spinel cadmium aluminum sulfide by PBEsol => ΔEf -1.01 eV atom⁻¹
tetragonal gold dioxide (I4_1/amd) by PBE+D3(BJ) (remark: doubtful: it includes the strain energy of another functional's geometry) => ΔEf 0.33 eV atom⁻¹
BiSbTe3 (R-3m), sheet, 1 layer by r2SCAN+D4 => ΔEf -0.15 eV atom⁻¹
tetragonal Pt3Rh5 (I4/mmm) by PBE => ΔEf -0.01 eV atom⁻¹
monoclinic Cu3In2O6Sc (C2/m) by r2SCAN+rVV10 => ΔEf -1.76 eV atom⁻¹
trigonal Cd3SeTe2 (P31m) by LDA => ΔEf -0.41 eV atom⁻¹
CrO6Ru2, 2D form by PBE => ΔEf -1.05 eV atom⁻¹
hexagonal Ge3N2P6Sn3 (P-6) by PBE => ΔEf 0.10 eV atom⁻¹